First-principles data

Formula  Space group  Method  Result
tetragonal CsRbGeBr$_4$  I4mm, no. 107  r2SCAN+rVV10 shifted to the HSE06 gap  lowest photon energy with direct absorption coefficient α$_{dir}$ ≥ 10 μm⁻¹ 2.08 eV
monoclinic ordered Rb$_{1.5}$Na$_{0.5}$CuP  Pm, no. 6  r2SCAN+rVV10 shifted to the HSE06 gap  α$_{dir}$(589 nm) 6.3 per μm